the (100) surface of Si0.5Ge0.5, reconstructed p(2×2) with buckled dimers and initially bare, after adsorbing 9.8 Cl per square nanometre (A = 1.23 nm² per surface cell) was studied in r2SCAN+rVV10 (remark: a rebuilt layer, which a real surface needn't reach; from a provisional projection; one random arrangement of the alloy), where its mean ICOHP of the intact back bonds to Ge, Si before the modification (surface Si bonded to 1 Cl of the added atoms) equals -5.51 eV and its mean ICOHP of the intact back bonds to Ge, Si after the modification (surface Si bonded to 1 Cl of the added atoms) equals -5.18 eV.